Simulation summary

crystal  space group  method  states at the Fermi level [per eV per atom]
Pt4IrRh4  I4/mmm, no. 139  r²SCAN  1.58
Sn5Cu6Ca3  Immm, no. 71  r²SCAN  0.36